Computed values

1. PuOBr (space group P4/nmm), (100) surface, 4.0 Å film: r2SCAN (remark: doubtful: it includes the strain energy of another functional's geometry) surface formation energy 0.41 J/m^2
2. Hf3Fe2In3 (space group P31m), Cd substituting for In, 1 in 9: HSE06 electronic density of states near the Fermi level (within about 0.4 eV) 0.551 states/eV per atom
3. Sb$_{4}$Te$_{3}$ (space group R-3m), yttrium substituting for antimony (YSb) (6-fold site), 1 of 16 replaced: r2SCAN cell length a 4.312 Å, length of lattice vector c 44.02 Å, mean distance between the dopant and its 6 nearest neighbours 3.085 Å, relative variation of the volume per atom 1.224 %
4. Zn$_{4}$Ca$_{5}$Ge (space group P4/mmm), (110)-oriented surface, 5.1 Å thick film: PBEsol surface formation energy 0.68 J/m^2
5. Ga4NP3 (space group R3m), Si substituting for P (site 2 of 3), 1 in 12: LC-ωPBE (remark: doubtful) net spin magnetisation per cell 0.001 μB, maximum site-projected spin moment 0.001 μB
6. LuYCl$_{5}$F (space group I4mm): r2SCAN (remark: doubtful: the cell and its end members may not have kept one structure) E$_{mix}$ (ref. YLuF$_{6}$ and YLuCl$_{6}$, both Fm-3m) 13.79 meV/atom
7. CsLuTe2 (space group P63/mmc), Y substituting for Lu, 1 in 8: HSE06 calculated largest E$_{g}$ near the Fermi energy 2.050 eV, calculated energy of the lowest unoccupied state relative to the highest occupied state 2.050 eV
8. Mo$_{2}$TaC$_{2}$ (space group C2/m): r2SCAN bulk modulus 300 GPa
9. CdCs$_{2}$AsH (space group P2$_{1}$/m), (100)-oriented surface, 14.5 Å thick film: optB88-vdW ionization potential 1.81 eV
10. Ca$_{6}$O$_{5}$F (space group C2/m): PBEsol V/N 13.6 Å3/atom
11. NbTa$_{2}$HfC$_{4}$ (space group Pmm2), neutral hafnium vacancy defect (VHf), 32 atoms per supercell, pure elements as reference: PBEsol (remark: doubtful) ΔE$_{f}$ 6.01 eV
12. Lu$_{4}$AgLi$_{3}$Te$_{8}$ (space group P-3m1): PBEsol0 calculated band-gap energy 2.16 eV
13. CdAs$_{2}$ (cadmium diarsenide) (space group P2$_{1}$/c), (001)-oriented surface, 8.2 Å thick film: PBEsol surface formation energy 0.44 J/m^2
14. Ga$_{6}$V$_{6}$Hf (space group Immm), neutral hafnium-on-vanadium antisite (Hf$_{\mathrm{V}}$) (site 2 of 2), simulation box of 26 atoms: MS-B86bl electronic density of states near the Fermi level (within about 0.4 eV) 0.806 states/eV per atom
15. CdMg2ZnTe4 (space group Pmm2): r2SCAN hole eff. mass (directional harmonic avg.) 0.336 m_0, E$_{mix}$ (ref. CdZn$_{3}$Te$_{4}$ and CdMg$_{3}$Te$_{4}$, both Pmm2) 8.002 meV/atom
16. Ag$_{5}$Sc$_{4}$Mg (space group P4/mmm), neutral silver vacancy defect (VAg) (site 2 of 3), simulation box of 40 atoms: SOGGA11 electronic density of states near the Fermi level (within about 0.4 eV) 0.835 states/eV per atom